According to HSE, a Si dangling bond (backed by one Ge, one O and one Si) near the interface of HfO2/SiO2 on Si0.5Ge0.5(001) strained to Si (0.7 Å into the Si0.5Ge0.5 from interface 1, the upper (001) face of Si0.5Ge0.5 against SiO2, total charge 0, reaction: Si-H → H in one of that atom's back bonds) (remark: one path at one site in one model; the end is hardly a minimum; this method missed its lab check) has a barrier height for the reverse reaction of 0.03 eV and a reaction energy of 2.17 eV.

According to HSE06-D3(BJ)//r2SCAN+rVV10, the reaction Si-H* + SiH2(NEt2)2 → Si-SiH2(NEt2)* + HNEt2 (ligand exchange on a hydrogen-ended surface) on Si$_{0.5}$Ge$_{0.5}$(100)-(2×1) slab whose dimer atoms each carry one H (cell cross-section 1.22 nm² parallel to the surface) (remark: not checked against measurements; a higher saddle may lie on the way; a lower path may exist; one random arrangement of the alloy; the by-product is still bonded; the saddle covers only part of the step) has a ΔE‡_rev (adsorbed products) of 0.37 eV.

According to rev-vdW-DF2//r2SCAN+rVV10, the reaction O-H* + MoO2Cl2 → O-MoO2Cl* + HCl (first ligand exchange) on hydroxylated hexagonal La2O3(0001), with 10.0 OH per nm² (1.20 nm² cell) (remark: r2SCAN+rVV10 missed its lab check on barriers; a higher saddle may lie on the way; a lower path may exist; the saddle covers only a later part of the step; the saddle covers only part of the step; the saddle may be that of another motion) has an activation energy of the reverse step, largest rise from a minimum to a saddle of 0.03 eV.

At the r²SCAN level, a regular Si-N bond at the nitrogen-treated SiO$_{2}$/4H-SiC interface, polar faces (0.3 Å into the amorphous SiO2 from interface 1, the Si face, (0001), of 4H-SiC against nitrided SiO2, total charge 0, reaction: among the atoms of Si-N + HCl, a step that breaks Si-C and Cl-H and forms Si-Cl, Si-C and N-H) (remark: one path at one site in one model; a more direct path may be much lower; more than one step, with one saddle converged; not checked against measurements) shows a barrier height for the reverse reaction of 1.92 eV.

According to HSE06-D3(BJ)//r2SCAN+rVV10, the etch step (*O)SiF3 + HF(g) → *OH + SiF4(g) (HF breaking the last Si-O back bond, with a neighbouring group of the surface as the proton's relay; once the site has reacted with 2 HF) on α-quartz SiO$_{2}$(10$\bar{1}$0) with 7.6 vicinal silanols per 100 Å² (computational cell spanning 1.31 nm² in the surface plane) (remark: r2SCAN+rVV10 missed its lab check on barriers; a higher saddle may lie on the way; other bonds change too; the saddle covers only a later part of the step; the saddle covers only part of the step) has a ΔE‡_rev (adsorbed products → TS) of 0.48 eV.

According to HSE06-D3(BJ)//r2SCAN+rVV10, the etch step (*Si)2SiBr2 + HBr(g) → (*Si)SiBr3 + *SiH (HBr breaking the Si-Si back bond; once the site has reacted with 1 Br2) on Br-terminated Si(100)-(2×1), one Br per dimer atom (simulation cell with a 1.18 nm² cross-section parallel to the surface) (remark: r2SCAN+rVV10 missed its lab check on barriers; a higher saddle may lie on the way; a lower path may exist; includes the strain of a crowded layer; one ligand starts as a bridge to another atom; other bonds change too; the saddle covers only a later part of the step; the saddle covers only part of the step) has an energy barrier for the back reaction of 1.85 eV.

At the HISS level, an O vacancy near the interface of a-Al$_{2}$O$_{3}$ on ML MoS$_{2}$ (6.2 Å into the amorphous Al2O3 from interface 1, total charge 0, reaction: the O vacancy + H2 → 2 H on its cations) (remark: one path at one site in one model; may include a change elsewhere in the stack; more than one step, with one saddle converged; not checked against measurements) shows a barrier height for the reverse reaction of 3.20 eV.

According to r2SCAN+rVV10, the etch step (*O)SiF3 + HF(g) + HF(g) → *OH + HF(g) + SiF4(g) (HF breaking the last Si-O back bond, with a second HF as the proton's relay; once the site has reacted with 2 HF; the site also has a dative bond to *NH2) on amorphous Si$_{2}$N$_{2}$O with NH$_{2}$, OH and NH surface densities of 1.7, 3.4 and 3.4 nm⁻², respectively (at the Si initially bonded to F at 1.64, 1.64 and 1.67 Å, N at 1.75 Å and O at 1.77 Å, breaking its 1.77 Å bond, 1.18 nm² cell) (remark: this method missed its lab check on barriers; a higher saddle may lie on the way; its edge-sharing tetrahedra may be unusually reactive; one patch of a glass that a learned potential made; one site of one small amorphous model; the by-product is still bonded; the reference surface relaxed to a lower form; the relay never takes the proton; the surface is metastable, as it has a lower form) has a ΔE‡_rev (adsorbed products → TS) of 1.43 eV.

At the r2SCAN+rVV10 level, an O vacancy near the a-Al$_{2}$O$_{3}$/SnO(001) interface (1.7 Å into the amorphous Al2O3 from interface 1, total charge +1, reaction: H in the O vacancy → the vacancy + H on a nearby anion) (remark: one path at one site in one model; the products have a lower arrangement; not checked against measurements) shows a barrier height for the reverse reaction of 0.37 eV and a reaction energy of 1.85 eV.

At the HISS level, a Si dangling bond backed by two Si and one Ge near the SiO$_{2}$/Si$_{0.75}$Ge$_{0.25}$(110) interface, with the Si$_{0.75}$Ge$_{0.25}$ strained to Si (0.8 Å into the Si0.75Ge0.25 from interface 2, total charge +1, reaction: Si-H + H on an anion → bare Si + H2) (remark: one path at one site in one model; the H2 is bound to the site; the same calculation in HSE06 missed its lab check) shows a barrier height for the reverse reaction of 0.27 eV.

According to RPBE//r2SCAN+rVV10, the etch step *TiI2 + *I → TiI3(g) (the Ti is an adatom, and takes I from the terrace) on Ti(0001) with 3.4×10¹⁴ I/cm² on its terrace (simulation cell with a 1.19 nm² cross-section parallel to the surface) (remark: not checked against measurements; its electronic state is in doubt; r2SCAN+rVV10's magnetism here may be an artefact; the product is barely a minimum; the saddle may be that of another motion) has a barrier for the reverse step, starting from the adsorbed products of 0.01 eV.

According to RPBE//r2SCAN+rVV10, the etch step (*N)3Si(NH2) + HCl(g) → (*N)3SiCl + NH3(g) (HCl replacing NH2) on a-Si$_{3}$N$_{4}$ surface model with 4.3 NH$_{2}$ sites and 4.3 NH sites per nm² (four-coordinate Si site, Si-N = 1.72/1.75/1.77/1.77 Å in the initial state, 1.72 Å bond dissociates, 1.16 nm² periodic cell) (remark: r2SCAN+rVV10 missed its lab check on barriers; a higher saddle may lie on the way; its edge-sharing tetrahedra may be unusually reactive; one patch of a glass that a learned potential made; one site of one small amorphous model; the saddle covers only a later part of the step; the saddle covers only part of the step; the surface is metastable, as it has a lower form) has a ΔE‡_rev (adsorbed products → TS) of 1.71 eV.

According to HSE06-D3(BJ)//r2SCAN+rVV10, the reaction O-H* + Ga(NMe2)3 → O-Ga(NMe2)2* + HNMe2 (first ligand exchange) on hydroxylated α-Al$_{2}$O$_{3}$(0001) surface with 15.3 nm⁻² of bridging OH (calculated in a cell of 1.37 square nanometers) (remark: r2SCAN+rVV10 missed its lab check on barriers; a lower path may exist; other bonds change too) has a ΔE‡_rev (adsorbed products → TS) of 0.64 eV and an overall barrier for reaction and desorption, taken as the largest uphill energy difference from any earlier to any later state of 0.69 eV.

According to HSE06-D3(BJ)//r2SCAN+rVV10, the etch step *HfCl + HCl(g) → *HfCl-Cl + H (on 1 O), where Cl is shared with Hf (HCl splitting its H-Cl bond; once the site has reacted with 1 HCl) on bare m-HfO$_{2}$($\bar{1}$11) surface (simulation cell with a 1.31 nm² cross-section parallel to the surface) (remark: not checked against measurements; a higher saddle may lie on the way; a lower path may exist; other bonds change too; the product isn't quite the equation's; the saddle covers only a later part of the step; the saddle covers only part of the step) has an energy barrier for the back reaction of 0.28 eV.

At the ωB97M-V//r2SCAN+rVV10 level, the reaction Zn(C2H5)2(g) + NH2* → NH(ZnC2H5)* + C2H6(g) (exchange with a surface group; the two bonds swap partners) at a surface Ga atom on H-precovered GaN(0001), reaction site excepted (θ_H = 0.75 ML, neighbouring Ga site occupied by H, cell area 1.05 nm²) (remark: not checked against measurements; a barrierless path may exist; a higher saddle may lie on the way; the saddle covers only a later part of the step; the saddle covers only part of the step; the surface rearranged as it relaxed) shows a ΔE‡_rev (adsorbed products) of 0.58 eV.

According to LC-ωPBE, an As_2O≡Ga• centre near the interface of Al$_{2}$O$_{3}$ on cation-terminated In$_{0.5}$Ga$_{0.5}$As(001) (0.5 Å into the In0.5Ga0.5As from interface 1, the upper cation-terminated (001) face of In0.5Ga0.5As against Al2O3, total charge 0, reaction: among the atoms of Ga• + NH3, a step that breaks N-H and forms Ga-H and Al-O) (remark: one path at one site in one model; a more direct path may be much lower; an end point may not be fully relaxed; the path dips below its end; the products have a lower arrangement; not checked against measurements) has a barrier height for the reverse reaction of 0.48 eV.

According to rev-vdW-DF2//r2SCAN+rVV10, the etch step *TiCl + HF(g) → *TiCl-F + H (on 1 O) (HF splitting its H-F bond) on chlorinated (110) surface of rutile TiO$_{2}$ bearing 2.6 Cl/nm² at terminal sites and 2.6 Cl/nm² at bridging sites (simulation cell with a 1.15 nm² cross-section parallel to the surface) (remark: not checked against measurements; a barrierless path may exist; a higher saddle may lie on the way; includes the strain of a crowded layer; other bonds change too; sensitive to the slab's thickness; the product isn't quite the equation's; the saddle covers only a later part of the step; the saddle covers only part of the step; the saddle may be that of another motion) has an energy barrier for the back reaction of 0.57 eV.

At the HSE level, a host N atom near the interface of Si$_{4}$O$_{5}$N$_{2}$ on Si(001) (0.1 Å into the amorphous Si4O5N2 from interface 2, total charge +1, reaction: H in a bond of the channel → H on the interface's N) (remark: one path at one site in one model; not checked against measurements) shows a barrier height for the reverse reaction of 1.98 eV.

At the HISS level, a silicon dangling bond back-bonded to three silicon atoms near the interface of Al$_{2}$O$_{3}$ with Si(001) (0.5 Å into the Si from interface 2, the lower (001) face of Si against Al2O3, total charge +1, reaction: Si-H → bare Si + H in a nearby bond) (remark: one path at one site in one model; the same calculation in HSE06 missed its lab check) shows a barrier height for the reverse reaction of 0.85 eV.

At the RPBE//r2SCAN+rVV10 level, the ligand transfer O* + NbF5 → O-NbF4* + F*, which hands F to a top Ga atom (originally bonded to 3 O) on unmodified β-Ga$_{2}$O$_{3}$(010) surface (simulation cell with a 1.37 nm² cross-section parallel to the surface) (remark: not checked against measurements; a higher saddle may lie on the way; includes a rearrangement of the surface; the saddle may be that of another motion; the surface is metastable, as it has a lower form) shows an energy barrier for the back reaction of 1.23 eV.

According to r2SCAN+rVV10, the etch step *NH2 + *NH → *N + NH3(g) (NH3 forming from NH2 and a neighbouring NH; once the site has reacted with 3 HCl) on bare ZrN(100) (1.36 nm² cell) (remark: not checked against measurements; a higher saddle may lie on the way; its electronic state is in doubt; the initial surface may have a lower form; the saddle covers only a later part of the step; the saddle covers only part of the step) has a barrier for the reverse step, starting from the adsorbed products of 1.22 eV.

At the HSE06-D3(BJ)//r2SCAN+rVV10 level, the reaction O-H* + Zr(NMe2)4 → O-Zr(NMe2)3* + HNMe2 (first ligand exchange) on hydroxylated wurtzite-structure ZnO(10$\bar{1}$0) slab with 3.0 on-top OH, 3.0 bridging OH and 3.0 H$_{2}$O per nm² (cell cross-section 1.34 nm² parallel to the surface) (remark: r2SCAN+rVV10 missed its lab check on barriers; a barrierless path may exist; a higher saddle may lie on the way; a lower path may exist; the saddle covers only a later part of the step; the saddle covers only part of the step) shows a ΔE‡_rev (adsorbed products) of 0.27 eV.

According to HSE, a dangling bond on a Si atom back-bonded to two Si atoms and one O atom near the HfO$_{2}$/SiO$_{2}$/Si(001) interface (model 2) (0.5 Å into the Si from interface 1, the upper (001) face of Si against SiO2, total charge 0, reaction: Si• + HF → Si-F + H) (remark: one path at one site in one model; the released atom ends up bonded, not free; an end point may not be fully relaxed; not checked against measurements) has a barrier height for the reverse reaction of 2.98 eV.

At the rev-vdW-DF2//r2SCAN+rVV10 level, the etch step SF6(g) → 3 F (each on 1 Ir) + SF3 (on 1 O) (SF6 breaking its S-F bond) on clean IrO$_{2}$(110) surface (simulation cell with a 1.20 nm² cross-section parallel to the surface) (remark: not checked against measurements; a structure isn't fully relaxed; its electronic state is in doubt) shows an energy barrier for the back reaction of 3.75 eV.

According to RPBE, an O vacancy near the interface of monoclinic HfO$_{2}$ with its (001) face on amorphous SiO$_{2}$ (6.0 Å into the amorphous SiO2 from interface 1, total charge 0, reaction: Si-Si + HCl → Si-Cl + H-Si) (remark: one path at one site in one model; not checked against measurements) has a barrier height for the reverse reaction of 1.79 eV.

According to r2SCAN+rVV10, the reaction OH* + H2S → SH* + H2O (surface group's replacement) on amorphous InGaZnO4 with 6.9 OH per nm² (1.16 nm² cell) (remark: not checked against measurements; a higher saddle may lie on the way; one patch of a glass that a learned potential made; other bonds change too; the saddle covers only a later part of the step; the saddle covers only part of the step) has a barrier for the reverse step from an intermediate of 0.60 eV.

According to r2SCAN+rVV10, a near-interface Ga dangling bond with three N back-bonds at SiO$_{2}$ on both polar faces of GaN (0.7 Å into the GaN from interface 1, the Ga face, (0001), of GaN against SiO2, total charge 0, reaction: among the atoms of Ga-H + HF, a step that breaks Ga-O and F-H and forms Ga-F and H-H) (remark: one path at one site in one model; a more direct path may be much lower; the H2 is bound to the site; an end point may not be fully relaxed; the top is that of the reactants' approach, before the bond breaks; more than one step, with one saddle converged; the path dips below its end; not checked against measurements) has a barrier height for the reverse reaction of 0.94 eV.

According to rev-vdW-DF2//r2SCAN+rVV10, the etch step *InF + F2(g) → *InF-F + F (on 1 P), where F is shared with In (F2 splitting its F-F bond; once the site has reacted with 1 F2) on clean InP(110) surface (simulation cell with a 1.47 nm² cross-section parallel to the surface) (remark: not checked against measurements; a barrierless path may exist; a higher saddle may lie on the way; a lower path may exist; the saddle covers only a later part of the step; the saddle covers only part of the step) has an energy barrier for the back reaction of 0.08 eV.

According to RPBE, O vacancy near the amorphous La$_{2}$O$_{3}$/amorphous HfO$_{2}$ interface (0.5 Å into the amorphous La2O3 from interface 1, total charge 0, reaction: the O vacancy + H2 → 2 H on its cations) (remark: one path at one site in one model; the H2 is bound to the site; a doubtful saddle; no saddle lies above both ends; not checked against measurements) has a barrier height for the reverse reaction of 2.25 eV.

At the HSE06-D3(BJ)//r2SCAN+rVV10 level, the etch step SF4(g) → F (on 3 Mo) + SF3 (near the surface, with no covalent bond to it) (SF4 breaking its S-F bond) on defective monolayer MoS$_{2}$ (one top-layer V_S per 16 top S sites) (computational cell spanning 1.40 nm² in the surface plane) (remark: not checked against measurements; its electronic state is in doubt; the path was followed in a higher electronic state) shows an energy barrier for the reverse reaction of 0.93 eV.

At the HSE level, a Si dangling bond backed by two Si and one Ge near the SiO$_{2}$/Si$_{0.5}$Ge$_{0.5}$(001) interface, with the Si$_{0.5}$Ge$_{0.5}$ strained to Si (0.8 Å into the Si0.5Ge0.5 from interface 2, total charge +1, reaction: Si-H + H on an anion → bare Si + H2) (remark: one path at one site in one model; the H2 is bound to the site; this method missed its lab check) shows a barrier height for the reverse reaction of 0.27 eV.